First-principles data

formula  symmetry  functional  computed onset energy in excess of the band gap Eg [eV]  photon energy at which the direct absorption coefficient reaches 10 μm⁻¹ [eV]  589 nm absorption coefficient due to k-conserving transitions [per μm]  photovoltaic efficiency limit of a 0.5 μm film from direct optical transitions [%]
Rb₂K₂RhO₄  No. 12  r2SCAN shifted to the HSE06 gap  0.03  3.36  0.00  7.7
LiCuNiF₆  No. 102  r2SCAN+U shifted to the HSE06 gap  0.39  2.68  0.00  8.3
KNaCeSe₃  No. 11  r2SCAN+rVV10 shifted to the HSE06 gap  0.29  2.21  5.5  20.4
NaLiReBr6  P-31c  r2SCAN+rVV10 shifted to the HSE06 gap  0.10  2.99  0.00  6.4